SCAN predicts that KNaCdSnS4 (I-4) has a theoretical smallest direct gap of 2.425 eV.
DFT (PBEsol) predicts that tetragonal Ca4PSbO (I4mm, no. 107) has an elastic constant C13 of 27.98 GPa, an elastic constant C33 of 93.89 GPa, an elastic constant C44 of 34.66 GPa, a Poisson's ratio (Hill average) of 0.219, a longitudinal speed of sound in a polycrystal of 5.645 km/s and a transverse speed of sound in a polycrystal of 3.385 km/s.
PET-MAD-S 1.6 (machine-learned potential) predicts that TiPtSi (F-43m) (+1% biaxial strain in the (110) plane) has a volume of 17.0 Å³/atom.
optB88-vdW gives tetragonal Pd3ScMg2 (P4/mmm, no. 123) a density of states within about 0.2 eV of the Fermi level of 0.459 states/eV per atom.
PET-OMat-S (machine-learned potential) gives rutile HfO2 (P42/mnm) (-1% biaxial strain in the (001) plane) an energy relative to the unstrained cell of 2.920 meV/atom and a mean in-plane stress, positive in tension of -3.720 GPa.
DFT (PBEsol) predicts that CsZnI3 (Cmc21) (at 3 GPa) (remark: without LO-TO splitting) has a highest zone-center phonon frequency of 210 cm-1.
MACE-MPA-0 (machine-learned potential) predicts that tetragonal RuSr2N2 (I4/mmm, no. 139) has a formation energy of -0.50 eV/atom.
r2SCAN meta-GGA predicts that Be3HgS2Se2 (Fmm2) has a mean electron effective mass of 0.29 m_e.
DFT (PBEsol) predicts that beta-Mo2HfO8 (C2/c, no. 15) (+2% biaxial strain parallel to (001)) has an energy relative to the unstrained cell of 5.921 meV/atom and a mean in-plane stress, positive in tension of 3.547 GPa.
r2SCAN+SOC predicts that tetragonal Zn3IrSc4 (P4/mmm, no. 123) has a density of states within about 0.2 eV of the Fermi level of 0.614 states/eV per atom.
DD-r2SCANH gives tetragonal In2CS (I-42d, no. 122) a theoretical band gap of 1.59 eV.
DFT (PBEsol) predicts that CoPt2Ni (C2/m) has a volume of 12.9 Å³/atom.
r2SCAN meta-GGA predicts that rhombohedral SnBa3S4O (R3m, no. 160) (remark: doubtful: two programs disagree under PBEsol; without LO-TO splitting) has a highest zone-center phonon frequency of 594 cm-1.
DFT (PBEsol) gives dolomite-type MgSrC2O6 ((0001) plane strained biaxially by +2%, remaining dimensions unchanged) (remark: without LO-TO splitting) a highest zone-center phonon frequency of 1413 cm-1.
r2SCAN meta-GGA predicts that tetragonal Cs2TeF4Cl2 (I4/mmm, no. 139) (remark: doubtful) has a mean electron effective mass of 1.86 m_e.
GW (G0W0@r2SCAN) gives monoclinic Pb2RbCsF6 (Pm, no. 6) a theoretical band gap of 6.55 eV.